DFT results

In experiments on MnAs (P63/mmc), the ordered moment is 3.4 μB (NiAs type, for Mn). We ran DFT-r2SCAN on hexagonal MnAs [P63/mmc] and found that its N(E) within ~0.2 eV of EF is 0.460 states/eV per atom, its mean carrier speed at the Fermi energy is 4.826 10⁵ m/s, its degree of spin polarisation around EF is 2.13 % and its maximum atom-resolved spin moment is 3.260 Bohr magnetons.
When orthorhombic InGaSb2 [Pmmn] is calculated with DFT-r2SCAN, the N(E) within ~0.2 eV of EF is 0.483 states/eV per atom.
We ran SCAN on hexagonal PdCo2IrGe2 [P-6m2] and found that its N(E) within ~0.2 eV of EF is 0.474 states/eV per atom, its degree of spin polarisation around EF is -24.28 % and its maximum atom-resolved spin moment is 1.684 Bohr magnetons.
When cubic Sn4Ge3C [P-43m] is calculated with DFT-PBEsol (remark: doubtful), the N(E) within ~0.2 eV of EF is 0.121 states/eV per atom.